Computed values

monoclinic HfO2 in P21/c, Zr on Hf's site next to interstitial H, net spin 0 μB at charge +1 and 1 μB at charge 0 | HSE06 + one-dimensional multiphonon theory (remark: one charge is never the lowest (negative U); from an extrapolated curve; near or past the s-wave limit, so it only shows fast capture; such values missed their lab check badly, and real capture can be far faster) | direct nonradiative multiphonon electron capture cross section at room temperature, initial charge state +1 6.8e-13 cm² | direct nonradiative multiphonon electron capture cross section at T = 150 K, initial charge state +1 1.5e-12 cm² | direct nonradiative multiphonon electron capture cross section at T = 450 K, initial charge state +1 4.2e-13 cm² | Cn (300 K, direct multiphonon capture, defect charge q = +1 before capture) 6.4e-06 cm³/s | activation energy of the electron capture cross-section near 300 K, charge state +1 -0.03 eV
4H-SiC in P63mc, B on Si's site, on the hexagonal site of Si, net spin 1 μB at charge 0 and 0 μB at charge -1 | HSE06 + one-dimensional multiphonon theory (remark: the carrier changes its orbital on the way; such values missed their lab check badly, and real capture can be far faster) | direct nonradiative multiphonon electron capture cross section at room temperature, initial charge state 0 3.9e-23 cm² | direct nonradiative multiphonon electron capture cross section at T = 150 K, initial charge state 0 1.2e-23 cm² | direct nonradiative multiphonon electron capture cross section at T = 450 K, initial charge state 0 1.8e-22 cm² | Cn (300 K, direct multiphonon capture, defect charge q = 0 before capture) 7.7e-16 cm³/s | activation energy of the electron capture cross-section near 300 K, charge state 0 0.08 eV
Si, Re interstitial, total spin moment of 1 μB in the 0 charge state and 2 μB in the -1 charge state | DD-r²SCAN + one-dimensional multiphonon theory with HSE06 coupling (remark: the spin is unsure; such values missed their lab check badly, and real capture can be far faster) | direct nonradiative multiphonon electron capture cross section at room temperature, initial charge state 0 7.7e-17 cm²
beta-Si3N4, substitutional As impurity at the Si site, total magnetization (μB): 1 for q = 0, 0 for q = -1, metastable minimum for q = 0 | r²SCAN + one-dimensional multiphonon theory with HSE06 coupling (remark: it has rearranged away from the named sites; one charge is never the lowest (negative U); from an extrapolated curve; other routes probably dominate; near or past the s-wave limit, so it only shows fast capture; such values missed their lab check badly, and real capture can be far faster) | σp(T = 300 K) for direct multiphonon capture of a hole at a defect of charge -1 5.1e-14 cm²
GaN, substitutional Pt impurity at the Ga site, total spin moment of 1 μB in the +2 charge state and 2 μB in the +1 charge state | DD-r²SCAN + one-dimensional multiphonon theory with HSE06 coupling (remark: such values missed their lab check badly, and real capture can be far faster) | σp(T = 300 K) for direct multiphonon capture of a hole at a defect of charge +1 1.6e-16 cm²
InGaZnO4 in P2/m, vacancy of O next to a vacancy of Zn, with its cations ordered, on the O site with 2 Ga + 2 Zn neighbours at a mean 1.99 Å, net spin 0 μB at charge +2 and 1 μB at charge +1, in a metastable form at charge +1 | HSE06 + one-dimensional multiphonon theory (remark: one charge is never the lowest (negative U); such values missed their lab check badly, and real capture can be far faster) | σp(T = 300 K) for direct multiphonon capture of a hole at a defect of charge +1 1e-24 cm² | σp(T = 450 K) for direct multiphonon capture of a hole at a defect of charge +1 5.2e-23 cm² | direct multiphonon hole capture coefficient at room temperature for the defect in charge state +1 8.2e-18 cm³/s
alpha-quartz SiO2, substitutional C impurity at the O site, total spin moment of 1 μB in the -1 charge state and 0 μB in the -2 charge state | HSE06 + one-dimensional multiphonon theory (remark: one vibration describes it poorly; other routes probably dominate; the repulsion is overstated; such values missed their lab check badly, and real capture can be far faster) | direct nonradiative multiphonon electron capture cross section at room temperature, initial charge state -1 1.3e-21 cm² | direct nonradiative multiphonon electron capture cross section at T = 150 K, initial charge state -1 6e-23 cm² | direct nonradiative multiphonon electron capture cross section at T = 450 K, initial charge state -1 4.9e-21 cm² | Cn (300 K, direct multiphonon capture, defect charge q = -1 before capture) 2.1e-14 cm³/s | activation energy of the electron capture cross-section near 300 K, charge state -1 0.10 eV